Calculated properties

Mg2LaAu4Zn (R-3m), (11-20) surface, 4.5 Å film
functional: GGA-PBEsol
density of states within about 0.2 eV of the Fermi level: 0.631 states/eV per atom

GaIn3N6Sc2 (C2/m)
functional: WC
remark: doubtful
hole mass (harmonic mean over directions): 0.675 m_e

NbTe4Zr (C2/m)
functional: MACE-MPA-0 (machine-learned potential)
remark: doubtful: it includes the strain energy of another functional's geometry
energy of formation: -0.66 eV per atom

MgNaO2Rb, (001) slab, around 9 Å in thickness, indices relative to the ordered structure's axes, outermost Rb exchanged for Tl
functional: HSE
calculated smallest direct gap: 3.179 eV

As2In4NP (Pm), O_P defect, on 1 of 4 sublattice sites
functional: GGA-PBEsol
substitution energy: -1.84 eV

AsBiSe (Pnma), Sn_As defect, on 1 of 8 sublattice sites
functional: HSE
density of states within about 0.4 eV of the Fermi level: 0.144 states/eV per atom

Au3CaZn3 (P63/m)
functional: HSE
remark: doubtful: it includes the strain energy of another functional's geometry
energy of formation: -0.36 eV per atom

GeHf2O8Si (Cmm2)
functional: GGA-PBEsol
lattice constant a: 6.428 Å
lattice constant b: 6.473 Å
lattice constant c: 6.051 Å

In2Ga5P3Sb4 (Cm), N substituting for P (next to 4 In), 1 in 9
functional: HSE
substitution energy: 1.92 eV

ZrCu2In, (110) film, about 9 Å thick, with Au for the outermost Cu
functional: LDA
work function: 4.83 eV

ReSeTe (P-1), 2D sheet, 2-layer slab
functional: MS-B86bl
calculated band gap: 1.00 eV

C5Mo4SiW2 (P3m1), Sn_Si defect, on 1 of 4 sublattice sites
functional: HSE
density of states within about 0.4 eV of the Fermi level: 0.291 states/eV per atom

ordered In0.625Ga0.375Se (P3m1), Si_In defect (site 5 of 5), on 1 of 15 sublattice sites
functional: r²SCAN+D4
remark: doubtful
net spin moment of the cell: 0.250 μB
largest spin moment on one atom: 0.040 μB

yttrium hexaboride (110) (Pm-3m), thickness t = 5.8 Å
functional: HSE
remark: doubtful: it includes the strain energy of another functional's geometry
surface energy: 3.01 J/m²

CuFeSb (100) (P4/nmm), thickness t = 9.6 Å
functional: PET-OMat-S (machine-learned potential)
surface energy: 1.01 J/m²

Zr2Ni2Sb, (100) film, about 10 Å thick (on the ordered crystal's own axes)
functional: rMS-RPBEl
density of states within about 0.2 eV of the Fermi level: 0.647 states/eV per atom